r2SCAN+rVV10 run on α-cristobalite SiO2(101) with 4.9 single silanols per nm², etch step (*O)2SiF2 + CH3F(g) → (*O)SiF3 + *OCH3 (CH3F breaking the Si-O back bond; once the site has reacted with 1 HF), 1.63 nm² cell (remark: this method missed its lab check on barriers) finished: E_act (adsorbed reactants → TS) = 2.54 eV, transition state energy ETS referenced to the free reactants = 2.07 eV, energy barrier for the reverse reaction = 2.41 eV